Calculated properties

Crystal	Theory	Remark	ΔETS for permeation (vs. free gas) [eV]	Energy of physisorption (negative if energetically favourable) [eV]	ΔE‡ for passage through the sheet from the physisorption well [eV]
one molecule of O₂ on freestanding holey graphene with one carbon hexagon removed and the 6 C atoms bordering the hole exchanged for N	r²SCAN+rVV10	r2SCAN+rVV10 missed its lab check on the few such cases measured	0.045	-0.153	0.198